wurtzite AlN, Nᵢ-Hᵢ, charge +1, C1 symmetry, atom: the defect's H, with 1 N as neighbours; r2SCAN; H...N separation to the closest acceptor toward which the N-H bond is directed 2.05 Å; N···N distance to the nearest acceptor that the N–H bond points toward 2.95 Å; θ(N-H...N) to the closest acceptor in front of the N-H bond 145 deg